crystal  symmetry  system  functional  remark  result
polar orthorhombic (Pca21) HfO2 with Sr on 3.12% of the cation sites and compensating vacancies on 1.56% of the O sites  -  (111) film at -1% biaxial strain, one quasi-random Hf31SrO63 cell, lowest unconstrained path found for polarization reversal in 32 formula units  r2SCAN+rVV10  not checked against measurements  polarization switching barrier 38.9 meV per formula unit
methylated amorphous SiO2 (a model of SiOCH), with 2.8 Si-CH3 and 1.4 OH per nm²  -  reaction O-H* + SiMe3(OMe) → O-SiMe3* + MeOH (SiMe3(OMe) = methoxytrimethylsilane), 1.45 nm² cell  ωB97M-V//r2SCAN+rVV10  r2SCAN+rVV10 missed its lab check on barriers; one patch of a glass that a learned potential made; the slab may have a lower form  transition-state energy relative to the adsorbed state 1.42 eV; E_TS − E(separated reactants) 0.51 eV
surface dissociation step CH2C* + * → CHC* + H* on Al/Co-terminated CoAl(110)  -  -  r2SCAN+rVV10//rev-vdW-DF2  the same calculation in rev-vdW-DF2 missed its lab check; the slab's lower magnetic state isn't used  energy barrier for the surface reaction from the adsorbed initial state 0.91 eV
gas-phase proton-transfer reaction Ir(CH2CHCH2)(CO)3 + HI → IrI(CO)3 + CH3CHCH2  -  -  PW6B95-D3(BJ)//ωB97X-D3(BJ)  the same calculation in ωB97M-V missed its lab check on activation energies; part of the path wasn't followed, so the barrier may be higher  enthalpy barrier at 298 K with respect to the free reactants on the singlet potential energy surface 20.6 kJ/mol
Mo(110) + 28.6 F/nm² (adsorbed on the bare surface)  -  removal of one surface atom as MoF4(g), A = 0.84 nm² per surface cell  RPBE//r2SCAN+rVV10  not checked against measurements; a rebuilt layer, which a real surface needn't reach; an upper bound  removal energy at the easiest site found, with any ligands taken from the surface 0.80 eV
the reaction Al(CH3)2Cl2* + Ir(CO)3* → Ir(CH3)(CO)3* + Al(CH3)Cl2* on Al/Ir-terminated IrAl(110)  -  -  harmonic transition-state theory on r2SCAN+rVV10//rev-vdW-DF2  the same calculation in rev-vdW-DF2 missed its lab check on barriers; further bonds break past the saddle  log10 of the site-normalized forward rate constant in s⁻¹ at unit coverages, 200 °C -0.9; log10 of the site-normalized forward rate constant in s⁻¹ at unit coverages, 300 °C 1.7; log10 of the site-normalized forward rate constant in s⁻¹ at unit coverages, 400 °C 3.5; log10 of the reverse rate constant in s⁻¹ at 300 °C, per site at unit coverages -4.1
Cu(111) (clean surface)  -  reaction Co(CO)3(NO) → O* + C3CoNO3*, slab cell with a surface area of 0.88 nm²  r2SCAN+rVV10  -  net Bader charge of the reacting N atom at the TS -0.69 e; net Bader charge of the reacting O atom at the TS -0.81 e
diamond cubic elemental silicon  Fd-3m  Va_Si defect, lowest-energy structure taken separately for each charge  r2SCAN meta-GGA  the spin is unsure  min eig(P_ij), elastic dipole tensor, q = -1, E_F − E_VBM = 0 (positive for expansion) -24.1 eV; intermediate principal value of the elastic dipole tensor (positive = expansive) for charge state -1, Fermi level at the VBM -9.9 eV; largest principal value of the elastic dipole tensor in charge state -1 with the Fermi level at the VBM (positive for lattice expansion) -3.2 eV
intermediate local minimum on the PES of the gas-phase insertion ZrCl4 + SiF2 → Zr(SiClF2)Cl3  -  2S+1 = 1, both reactant-side and product-side bonds present  ωB97X-D3(BJ)  -  entropy change from the isolated reactants at 298 K and 1 bar -164.1 J/(mol K); length of the additional Zr-F bond between the two reactants 2.29 Å; Zr-F Mayer bond order (extra bond between the reactants) 0.26; q_Hirshfeld (first reactant fragment) -0.02 e
D8m pentavanadium trisilicide  -  -  r2SCAN+rVV10//rev-vdW-DF2  not checked against measurements  Gibbs free energy of formation at 200 °C (harmonic approximation) -0.608 eV/atom; Gibbs free energy of formation at 300 °C (harmonic approximation) -0.602 eV/atom; Gibbs free energy of formation at 400 °C (harmonic approximation) -0.596 eV/atom
sphalerite-type GaN with Zn and Ti occupying 8.33% and 8.33% of the cation sublattice, respectively  -  fully relaxed, single Ga40Zn4Ti4N48 SQS  DFT (PBEsol)  not checked against measurements  ΔE relative to wurtzite -2.1 meV per formula unit
amorphous InGaZnO4 (cooled at 3 K/ps)  -  O atom (bonded to 1 In and 2 Ga; 2.82 Å from the defect) at an O vacancy holding one H (charge +1; as H on metal; the missing O was bonded to 3 In and 1 Zn; nearest metals In at 2.1 Å, In at 2.1 Å, In at 2.5 Å, Zn at 2.7 Å and Ga at 3.1 Å)  r2SCAN meta-GGA  not checked against measurements; a learned potential made the glass; without the cell's charged background, about 0.2 eV higher per unit of positive charge; with the core hole its sign may differ  initial-state ΔBE(O 1s) vs. the O mean in the defect-free film -0.39 eV; change in the atom's initial-state O 1s binding energy on introducing the defect 0.01 eV